Simulation summary

formula	space group	theory	average volume per atom [Å³/atom]
HfTi3CrN4	Cm	SevenNet-l3i5 (machine-learned potential)	11